[DFT (r2SCAN)] triclinic K1 O9 Pt1 S2 in P-1: Pt 5d PDOS at EF (states/eV/Pt atom) = 0.89, S 3p PDOS at EF (states/eV/S atom) = 0.002, O 2p PDOS at EF (states/eV/O atom) = 0.22